1. gas-phase oxidative addition TaHCp2 + HF → TaH2Cp2F: PW6B95-D3(BJ)//ωB97X-D3(BJ) (remark: the same calculation in ωB97M-V missed its lab check on transition metals' reaction enthalpies; strong spin-orbit coupling is left out) H(products) − H(reactants) at 298 K -186.2 kJ mol⁻¹
2. gas-phase reaction of Sb(N(CH₃)₂)3 with N₂H₄ to form Sb(N(CH₃)₂)2(NH₂NH) and HN(CH₃)₂: ωB97M-V//ωB97X-D3(BJ) H(products) − H(reactants) at 298 K 0.4 kJ mol⁻¹, ΔG_rxn (100 °C, 1 bar) -6.0 kJ mol⁻¹, ΔG_rxn (200 °C, 1 bar) -7.7 kJ mol⁻¹, ΔG_rxn (300 °C, 1 bar) -9.4 kJ mol⁻¹, ΔG_rxn (400 °C, 1 bar) -11.2 kJ mol⁻¹
3. the gas-phase insertion TiF4 + GeH2 → Ti(GeH2F)F3: PBE0-D3(BJ)//ωB97X-D3(BJ) (remark: the same calculation in ωB97M-V missed its lab check on transition metals' reaction enthalpies; the bond is only partly broken in the product) H(products) − H(reactants) at 298 K -52.9 kJ mol⁻¹
4. gas-phase Sc(N(CH₃)₂)3 + HBr → Sc(N(CH₃)₂)2Br + HN(CH₃)₂: r²SCAN-D4//ωB97X-D3(BJ) (remark: the same calculation in ωB97M-V missed its lab check on transition metals' reaction enthalpies) H(products) − H(reactants) at 298 K -133.0 kJ mol⁻¹
5. ligand redistribution Co(CH₂CHCH₂)(CO)₃(g) + AlH(CH₃)₂(g) → CoH(CO)₃(g) + Al(CH₂CHCH₂)(CH₃)₂(g): r²SCAN-D4//ωB97X-D3(BJ) (remark: not checked against measurements) H(products) − H(reactants) at 298 K 72.0 kJ mol⁻¹
6. reaction of Nb(CH₃O)₅ with N₂H₄ to form Nb(NH₂NH)(CH₃O)₄ and CH₃OH in the gas phase: ωB97M-V//ωB97X-D3(BJ) (remark: this method missed its lab check on transition metals' reaction enthalpies) H(products) − H(reactants) at 298 K 26.8 kJ mol⁻¹, ΔG_rxn (100 °C, 1 bar) 30.4 kJ mol⁻¹, ΔG_rxn (200 °C, 1 bar) 30.7 kJ mol⁻¹, ΔG_rxn (300 °C, 1 bar) 30.8 kJ mol⁻¹, ΔG_rxn (400 °C, 1 bar) 30.7 kJ mol⁻¹
7. the gas-phase abstraction HfI4 + SiCl3 → HfI3 + SiCl3I: PW6B95-D3(BJ)//ωB97X-D3(BJ) (remark: the same calculation in ωB97M-V missed its lab check on transition metals' reaction enthalpies; strong spin-orbit coupling is left out) H(products) − H(reactants) at 298 K 55.8 kJ mol⁻¹
8. vapor-phase conversion of Ru(C₆H₆) into RuH(SiCl₃)(C₆H₆) via SiHCl₃ oxidative addition: ωB97M-V//ωB97X-D3(BJ) (ωB97X-V for some structures) (remark: this method missed its lab check on transition metals' reaction enthalpies; an atom bridges the metal and another atom in the product) H(products) − H(reactants) at 298 K -243.8 kJ mol⁻¹, ΔG_rxn (100 °C, 1 bar) -179.6 kJ mol⁻¹, ΔG_rxn (200 °C, 1 bar) -161.5 kJ mol⁻¹, ΔG_rxn (300 °C, 1 bar) -143.5 kJ mol⁻¹, ΔG_rxn (400 °C, 1 bar) -125.5 kJ mol⁻¹
9. gas-phase abstraction from GeH₄ by atomic bromine to form GeH₃ and HBr: PBE0-D3(BJ)//ωB97X-D3(BJ) H(products) − H(reactants) at 298 K -12.9 kJ mol⁻¹
10. the gas-phase ligand exchange WCl6 + Al(N(CH3)2)3 → W(N(CH3)2)Cl5 + Al(N(CH3)2)2Cl: PW6B95-D3(BJ)//ωB97X-D3(BJ) (remark: not checked against measurements) H(products) − H(reactants) at 298 K -117.7 kJ mol⁻¹
11. gas-phase reaction CH3CH2N(CH3)CH3 → CH3CH2NCH3 + CH3: optB88-vdW//PBE0-D3(BJ) (remark: not checked against measurements) 298 K enthalpy of reaction 308.7 kJ mol⁻¹
12. gas-phase protolysis TaH2(CH3O)Cp2 + CH3OH → TaH(CH3O)2Cp2 + H2: PW6B95-D3(BJ)//ωB97X-D3(BJ) (remark: the same calculation in ωB97M-V missed its lab check on transition metals' reaction enthalpies) H(products) − H(reactants) at 298 K -52.7 kJ mol⁻¹
13. vapor-phase conversion of NiCl₂ into NiHBrCl₂ via HBr oxidative addition: PW6B95-D3(BJ)//ωB97X-D3(BJ) (remark: the same calculation in ωB97M-V missed its lab check on transition metals' reaction enthalpies; spin-contaminated; a species has a lower, rearranged form) H(products) − H(reactants) at 298 K 165.7 kJ mol⁻¹
14. ligand redistribution MoHCl₄(g) + SiH₄(g) → MoH₂Cl₃(g) + SiH₃Cl(g): PW6B95-D3(BJ)//ωB97X-D3(BJ) (remark: not checked against measurements) H(products) − H(reactants) at 298 K -31.7 kJ mol⁻¹
15. ligand redistribution WCl₅(g) + Al(C₂H₅)₃(g) → W(C₂H₅)Cl₄(g) + Al(C₂H₅)₂Cl(g): PW6B95-D3(BJ)//ωB97X-D3(BJ) (remark: not checked against measurements; strong spin-orbit coupling is left out) H(products) − H(reactants) at 298 K -96.1 kJ mol⁻¹
16. the gas-phase protolysis Cu(dmap)2 + CH3OH → Cu(CH3O)(dmap) + Hdmap, Hdmap: 1-dimethylamino-2-propanol, dmap: 1-dimethylamino-2-propoxide: PW6B95-D3(BJ)//ωB97X-D3(BJ) (remark: the same calculation in ωB97M-V missed its lab check on transition metals' reaction enthalpies) H(products) − H(reactants) at 298 K 87.4 kJ mol⁻¹
17. gas-phase ligand exchange Ti(N(CH3)2)2Cl2 + SiH3N(CH3)2 → Ti(N(CH3)2)3Cl + SiH3Cl: PBE0-D3(BJ)//ωB97X-D3(BJ) (remark: not checked against measurements) H(products) − H(reactants) at 298 K 27.4 kJ mol⁻¹
18. the gas-phase reaction CH3C(CH3)NCHCH2 → CH3C(CH2)NCHCH2 + H: r²SCAN+rVV10//PBE0-D3(BJ) (remark: not checked against measurements) 298 K enthalpy of reaction 330.9 kJ mol⁻¹
19. gas-phase ligand exchange Sc(Me-amd)Cp2 + AlH3 → ScHCp2 + AlH2(Me-amd), Me-amd: N,N'-dimethylacetamidinate: PBE0-D3(BJ)//ωB97X-D3(BJ) (remark: not checked against measurements) H(products) − H(reactants) at 298 K -1.1 kJ mol⁻¹
20. gas-phase ligand exchange Sc(Me-amd)Cp2 + Si2H6 → ScHCp2 + CH3NC(CH3)N(CH3)SiH2SiH3, Me-amd: N,N'-dimethylacetamidinate: PW6B95-D3(BJ)//ωB97X-D3(BJ) (remark: not checked against measurements) H(products) − H(reactants) at 298 K 144.0 kJ mol⁻¹
21. reaction of Al(CH₃O)₂(CH₃) with CH₃OH to form Al(CH₃O)₃ and CH₄ in the gas phase: CCSD(T)//ωB97X-D3(BJ) H(products) − H(reactants) at 298 K -129.5 kJ mol⁻¹
22. gas-phase ligand exchange between Ti(CH₃CH(CH₃)O)4 and Si₂H₆ yielding TiH(CH₃CH(CH₃)O)3 and CH₃CH(CH₃)OSiH₂SiH₃: r²SCAN-D4//ωB97X-D3(BJ) (remark: not checked against measurements) H(products) − H(reactants) at 298 K 79.7 kJ mol⁻¹
23. the gas-phase abstraction Ru(C6H6)(chd) + F → Ru(cyclo[CH2CHCHCHCHCH])(C6H6) + HF, chd: 1,3-cyclohexadiene: r²SCAN-D4//ωB97X-D3(BJ) (remark: the same calculation in ωB97M-V missed its lab check on transition metals' reaction enthalpies) H(products) − H(reactants) at 298 K -211.3 kJ mol⁻¹
24. vapor-phase conversion of Ir(CH₂CHCH₂)(CO)₂ into IrH(CH₂CHCH₂)I(CO)₂ via HI oxidative addition: ωB97M-V//ωB97X-D3(BJ) (remark: this method missed its lab check on transition metals' reaction enthalpies; the path may end in a higher isomer of the product) H(products) − H(reactants) at 298 K -119.4 kJ mol⁻¹, ΔG_rxn (100 °C, 1 bar) -59.8 kJ mol⁻¹, ΔG_rxn (200 °C, 1 bar) -43.6 kJ mol⁻¹, ΔG_rxn (300 °C, 1 bar) -27.4 kJ mol⁻¹, ΔG_rxn (400 °C, 1 bar) -11.2 kJ mol⁻¹
25. the gas-phase protolysis BHCl2 + H2 → BH2Cl + HCl: PW6B95-D3(BJ)//ωB97X-D3(BJ) H(products) − H(reactants) at 298 K 80.6 kJ mol⁻¹
26. gas-phase silylation Ir(acac)(COD) + SiHCl₃ → Ir(SiCl₃)(COD) + Hacac, Hacac: acetylacetone (enol), acac: acetylacetonate, cod: 1,5-cyclooctadiene: PBE0-D3(BJ)//ωB97X-D3(BJ) (remark: not checked against measurements; an atom bridges the metal and another atom in the product) H(products) − H(reactants) at 298 K 79.2 kJ mol⁻¹
27. reaction of PtF₆ with PH₃ to form Pt(PH₂)F₅ and HF in the gas phase: PBE0-D3(BJ)//ωB97X-D3(BJ) (remark: the same calculation in ωB97M-V missed its lab check on transition metals' reaction enthalpies; a species has a lower, rearranged form; strong spin-orbit coupling is left out; a species is a high-lying triplet, not what would really form) H(products) − H(reactants) at 298 K -229.6 kJ mol⁻¹
28. ligand redistribution MoHCl₄(g) + AlH₃(g) → MoH₂Cl₃(g) + AlH₂Cl(g): CCSD(T)//ωB97X-D3(BJ) (remark: not checked against measurements) H(products) − H(reactants) at 298 K -120.5 kJ mol⁻¹
29. gas-phase abstraction reaction of MoF₆ with GeH₃ to give MoF₅ and GeH₃F: ωB97M-V//ωB97X-D3(BJ) (remark: this method missed its lab check on transition metals' reaction enthalpies) H(products) − H(reactants) at 298 K -183.5 kJ mol⁻¹, ΔG_rxn (100 °C, 1 bar) -196.6 kJ mol⁻¹, ΔG_rxn (200 °C, 1 bar) -199.8 kJ mol⁻¹, ΔG_rxn (300 °C, 1 bar) -202.8 kJ mol⁻¹, ΔG_rxn (400 °C, 1 bar) -205.7 kJ mol⁻¹
30. ligand redistribution SnH₂Cl₂(g) + SiH₄(g) → SnH₃Cl(g) + SiH₃Cl(g): CCSD(T)//ωB97X-D3(BJ) (remark: not checked against measurements) H(products) − H(reactants) at 298 K -0.3 kJ mol⁻¹
31. gas-phase silylation Ru(C2H5)Cp(CO)2 + SiH2Cl2 → Ru(SiHCl2)Cp(CO)2 + C2H6: ωB97M-V//ωB97X-D3(BJ) (remark: not checked against measurements) H(products) − H(reactants) at 298 K -156.8 kJ mol⁻¹, ΔG_rxn (100 °C, 1 bar) -146.6 kJ mol⁻¹, ΔG_rxn (200 °C, 1 bar) -143.2 kJ mol⁻¹, ΔG_rxn (300 °C, 1 bar) -139.7 kJ mol⁻¹, ΔG_rxn (400 °C, 1 bar) -136.0 kJ mol⁻¹
32. reaction of GaClF₂ with HCl to form GaCl₂F and HF in the gas phase: r²SCAN-D4//ωB97X-D3(BJ) H(products) − H(reactants) at 298 K -28.3 kJ mol⁻¹